According to r²SCAN, Sn₂Cu₂La in I4/mmm has a Drude plasma frequency of 4.88 eV, an RMS Fermi velocity of 8.27 ×10⁵ m/s, a ρλ of 17.5 ×10⁻¹⁶ Ω m², a minimum plasma frequency of 4.75 eV, a largest principal plasma frequency of 5.12 eV and a resistivity scaling figure of merit ρλ for the best axis of 15.3 ×10⁻¹⁶ Ω m².